| formula | space group | functional | CIE L* | CIE 1976 a* coordinate | b* value | metric chroma C*<sub>ab</sub> |
|---|---|---|---|---|---|---|
| Pd<sub>6</sub>ZnAs<sub>2</sub> | C2/m, monoclinic | r²SCAN | 81 | 1 | 8 | 8 |
| Sc<sub>2</sub>ZrP<sub>2</sub> | P4/mbm, tetragonal | r²SCAN | 72 | -1 | 4 | 4 |
| Y4NiPd3 | Pm | r²SCAN | 77 | -1 | 5 | 5 |
| Cs3Tl2I2Br5 | I4/mmm | r2SCAN+rVV10 | 43 | 0.00 | 10 | 10 |
| La<sub>4</sub>Ag<sub>3</sub>In | R-3m, rhombohedral | r²SCAN | 79 | -5 | 4 | 7 |
| Li<sub>6</sub>PaO<sub>6</sub> | R-3m, rhombohedral | r²SCAN | 28 | 6 | -10 | 12 |
| TiNbPdAl | P4mm, tetragonal | r²SCAN | 80 | 1 | 5 | 5 |
| Li<sub>2</sub>PdPtH<sub>6</sub> | R-3, rhombohedral | r²SCAN | 77 | -8 | -15 | 16 |
| BaMg9In2 | I41/amd | r²SCAN | 90 | 0.00 | -2 | 2 |
| HfTi2GaC | P4/mmm | r²SCAN | 76 | -2 | -5 | 6 |
| Rh<sub>2</sub>ZnAl<sub>8</sub> | C2/m, monoclinic | r²SCAN | 81 | 1 | 0.00 | 1 |
| Sc<sub>2</sub>InSe<sub>4</sub> | Cmcm, orthorhombic | r²SCAN | 65 | 0.00 | -6 | 6 |
| Mg<sub>4</sub>In<sub>4</sub>Ga | I4/mmm, tetragonal | r²SCAN | 95 | 1 | -1 | 1 |
| Pt6AlGe | I-42m | r²SCAN | 81 | 0.00 | -1 | 1 |
| LaCu<sub>4</sub>In<sub>8</sub> | I4/mmm, tetragonal | r²SCAN | 88 | 1 | 0.00 | 1 |
| EuBN<sub>2</sub> | R-3c, rhombohedral | r²SCAN | 44 | -9 | 8 | 12 |
| Ba<sub>4</sub>PdZn<sub>3</sub> | Pmm2, orthorhombic | r²SCAN | 79 | -1 | 18 | 18 |
| Zn<sub>3</sub>Al | C2/m, monoclinic | r²SCAN | 91 | 8 | 1 | 8 |
| Ni3InSnS2 | R-3m | r²SCAN | 72 | 1 | 6 | 6 |
| HfZrNi4In2 | P-6m2 | r²SCAN | 72 | -5 | -4 | 6 |
| Sc<sub>5</sub>Ti<sub>3</sub>N<sub>8</sub> | R-3m, rhombohedral | r²SCAN | 49 | -14 | -10 | 18 |
| Ti<sub>3</sub>Pd<sub>4</sub>Zn<sub>2</sub> | C2/m, monoclinic | r²SCAN | 77 | 1 | 3 | 3 |
| YAgAs<sub>2</sub> | P4/nmm, tetragonal | r²SCAN | 73 | 1 | 6 | 6 |
| SnNb<sub>6</sub>S<sub>8</sub> | P-3, trigonal | r²SCAN | 72 | 0.00 | 4 | 4 |